Calculated properties

ωB97X-D3(BJ) gives the transition state of the gas-phase ligand metathesis of ReF6 with BCl3 yielding ReClF5 and BCl2F (spin doublet, elementary step 2 of 2) a scissile Re–F bond distance of 2.29 Å, a Mayer bond order (MBO) of the Re–F bond cleaved during the reaction of 0.26, a scissile B–Cl bond distance of 2.11 Å, a Mayer bond order (MBO) of the B–Cl bond cleaved during the reaction of 0.60, a Re-Cl internuclear distance for the bond formed in going from reactants to products of 2.41 Å and a Re-Cl Mayer bond order (bond formed by the reaction) of 0.77.